When trigonal TaWS3Se (space group P3m1) is calculated with RPA@r2SCAN, the formation energy is -0.9 eV per atom. When orthorhombic Al3As2N (space group Cmc21) is calculated with r2SCAN+rVV10, the formation energy is -0.8 eV per atom. We ran PBEsol on monoclinic Al4Au4VNb3 (space group C2/m) and found that its formation energy is -0.3 eV per atom. We ran PBEsol on hexagonal PtBaTe (space group P63/mmc) and found that its formation energy is -1.1 eV per atom. We ran PET-OMat-S (machine-learned potential) on trigonal ZrTa5CN2 (space group P3m1) and found that its formation energy is -0.8 eV per atom. When Al2AsSb (space group I-42d) is calculated with r2SCAN, the formation energy is -0.4 eV per atom. We ran RPA@r2SCAN on trigonal SnKAs (space group P3m1) and found that its formation energy is -0.5 eV per atom. We ran PBEsol on hexagonal CdRbP (space group P-6m2) and found that its formation energy is -0.3 eV per atom.